Calculated properties

According to r2SCAN, stannite Cu2ZnGeS4 [I-42m] has an elastic stiffness C11 of 114 GPa, an elastic stiffness C12 of 69.1 GPa, an elastic stiffness C13 of 67.8 GPa, an elastic stiffness C33 of 114 GPa, an elastic stiffness C44 of 51.4 GPa and an elastic stiffness C66 of 51.5 GPa.
At the r2SCAN level, CsTh2P3O12 [C2/c, no. 15] shows an elastic stiffness C44 of 45.4 GPa, an elastic stiffness C55 of 49.6 GPa, an elastic stiffness C66 of 28.8 GPa, an elastic stiffness C15 of 5.9 GPa, an elastic stiffness C25 of 7.1 GPa and an elastic stiffness C35 of 0.3 GPa.